## Ir(111), with a quarter layer of O in fcc hollows (2×2), surface O atom (bonded to Ir, and to C of the adsorbate; 0.8 Å above the adsorbate-free surface's top heavy atom) beside intact adsorbed benzene, coverage 0.98 per nm²
r2SCAN on r2SCAN+rVV10 geometries results
remark: a bond of the surface opens
Bader atomic charge q(O) in the electronic ground state: -0.99 e
O Bader charge (core-hole state, incl. hole charge): -0.67 e

## the reaction TiBr2* + H* → TiBr* + HBr* on C49-TiSi2(021)
non-spin-polarized r2SCAN+rVV10//rev-vdW-DF2 in VASP results
remark: the same calculation in rev-vdW-DF2 missed its lab check; these minima needn't be the lowest
forward activation energy from the local minimum immediately preceding the transition state: 1.189 eV
intrinsic reverse barrier from the local minimum adjoining the transition state on the product side: 0.058 eV

## gaseous SiMe2(OtBu), name: (tert-butoxo)dimethylsilicon
B2GP-PLYP-D3(BJ)//ωB97X-D3(BJ) results
remark: not checked against measurements
vertical ionization energy: 6.96 eV
adiabatic IP: 5.68 eV
vertical electron affinity: 0.26 eV
adiabatic electron affinity (AEA): 0.87 eV
anion vertical electron detachment energy (VEDE): 1.47 eV

## Ge-doped rocksalt AlN with Ge on 12.5% of cation sites and charge-compensating cation vacancies on 4.17%, unstressed, disorder represented by a single Al40Ge6N48 quasirandom cell
DFT-LDA results
remark: not checked against measurements
a-axis length: 4.029 Å

## EtSH adsorbed on β-Si3N4(0001) with 6.0 OH and 6.0 NH per nm², coverage 0.67 per nm², intact
r2SCAN+rVV10 results
remark: the surface is metastable, as it has a lower form
Bader charge on the adsorbate (net, positive for electron loss): 0.04 e
E_vac(after adsorption) − E_vac(before adsorption): -0.18 eV

## a-SiO2 (4.1 OH/nm²), etch step (*O)2Si(OH)2 + H2O(g) → (*O)Si(OH)3 + *OH (H2O breaking the Si-O back bond, with a neighbouring group of the surface as the proton's relay; once the site has reacted with 1 H2O), four-coordinate Si site, Si-O = 1.62/1.63/1.63/1.64 Å in the initial state, 1.64 Å bond dissociates, 1.45 nm² periodic cell
r2SCAN+rVV10 results
remark: one patch of a glass that a learned potential made; one site of one small amorphous model; the surface is metastable, as it has a lower form
length of the newly formed Si–O bond in the product: 1.62 Å
length of the new O-H bond in the product (shorter of two): 0.97 Å
length of the new O-H bond in the product (longer of two): 0.97 Å

## the gas-phase reaction W(O)Me4 → W(O)Me3 + Me
PBE0-D3(BJ) results
W-L bond length in the reactant (L = leaving ligand, bound through C): 2.170 Å
total bond order to the leaving ligand (Wiberg-Mayer analysis): 0.78
relaxed bond force constant k_relaxed for the bond that dissociates: 145 N/m
Q_Bader(L), L = leaving ligand, reactant geometry: -0.36 e
vertical electronic dissociation energy (unrelaxed fragments): 304 kJ mol⁻¹

## the reaction CH2NH* → CH2N* + H* on Ru(0001)
rev-vdW-DF2 results
remark: not checked against measurements
Δ_rE for separately adsorbed species: -0.65 eV

## wurtzite Al0.67Sc0.33N:Zn (18.8% of cation sites) with compensating N vacancies (6.25% of N sites), zero stress, one Al23Sc16Zn9N45 SQS supercell, coherent switching path through the planar layered-hexagonal structure
r2SCAN meta-GGA results
remark: the same calculation in r2SCAN+rVV10 missed its lab check; real films switch at far lower fields
theoretical intrinsic coercivity from the steepest slope of the polarization-reversal path, forward: 13.9 MV/cm
ideal coercive field from the steepest point of the switching energy profile, backward: 9.8 MV/cm

## monoclinic HfO2, (Lu(Hf) + C(O)) complex, charge +3, at a 3-fold site of O, C1 symmetry, local vibrational mode: the 2nd highest of 3, an asymmetric O-C-O stretch
r2SCAN meta-GGA results
remark: its lab check passed, but had no case like this; the structure may be metastable in r2SCAN
harmonic vibrational wavenumber: 1162 1/cm
harmonic vibrational wavenumber after ¹²C → ¹³C isotopic substitution of the defect's C: 1131 1/cm
harmonic vibrational frequency with ¹⁸O substituted for ¹⁶O at an O site 1.33 Å from the defect C atom: 1146 1/cm

## H-covered Si(001)-2×1, with one P atom as the first atom's partner in its dimer, reaction H* + H* → H2(g) (recombinative desorption) at neighbouring atoms of two dimers in one row (Si-H and Si-H), P left uncapped by H, simulation cell 2.36 nm² in area
HSE06-D3(BJ)//r2SCAN+rVV10 results
remark: r2SCAN+rVV10 missed its lab check on barriers
barrier height: 2.32 eV
backward barrier from the adsorbed products: 0.05 eV
overall kinetic barrier for reaction and desorption (largest cumulative climb between any state and a later one): 2.35 eV

## tetragonal P42/nmc HfO2 with Ta substituting 6.25% of the cation sites and N substituting 3.12% of the anion sites, unstressed, disorder represented by a single Hf30Ta2O62N2 quasirandom cell
r2SCAN+rVV10 results
remark: the tetragonal cell is distorted, and is tetragonal only on average
volumetric mass density: 10.497 g/cm3
effective phonon frequency of the polar modes: 226 1/cm

## gaseous SnH(NH2)3, name: triamidohydridotin
binary-encounter-Bethe (BEB) theory on Hartree-Fock orbitals with an ωB97M-V threshold results
remark: not checked against measurements
maximum total electron-impact ionization cross section: 11.7 Å²
electron energy at the peak of the ionisation cross section: 74 eV

## Ru_i in amorphous LaAlO3, q = +1, midgap Fermi level, mean over the most stable site in each supercell
DD-PBE0 on r2SCAN geometries results
remark: not checked against measurements; a learned potential made the glass
solution energy relative to an isolated Ru atom: -2.99 eV

## CH2* decomposition to CH* + H* over Mo/N-terminated β-Mo2N(001)
rev-vdW-DF2 results
remark: not checked against measurements
Δ_rE for separately adsorbed species: -0.59 eV

## amorphous InGaZnO_x (In/Ga/Zn molar ratio 1/2/1), O atom (bonded to 1 In, 2 Ga and 1 Zn at 1.91 to 2.28 Å), defect-free quenched configuration #1
r2SCAN with semicore states results
remark: such values missed their lab check; a learned potential made the glass
oxygen-17 quadrupolar coupling C_Q: 2.20 MHz